{"compound": "monoclinic As2Se3", "system": "interstitial tantalum", "method": "r2SCAN+rVV10", "Bader charge on Ta for defect charge state q = +4 [e]": 1.79, "Bader charge on Ta for defect charge state q = +1 [e]": 1.65, "Bader charge on Ta for defect charge state q = -1 [e]": 1.66, "Bader charge on Ta for defect charge state q = -2 [e]": 1.64}